Calculated properties

Calculations on F_i in 4H-SiC (space group P63mc) (polytype 4H, defect charge -1, defect conc. 1E20/cm3, excl. free-carrier scattering, directional avg.) with r2SCAN + T-matrix and Boltzmann transport (remark: this method missed its lab check on dopants that give free carriers; the defect's scattering is probably a little low) yield a lattice thermal conductivity at 200 K of 548 W/(m K), a lattice thermal conductivity at 400 K of 203 W/(m K) and a lattice thermal conductivity at 600 K of 128 W/(m K).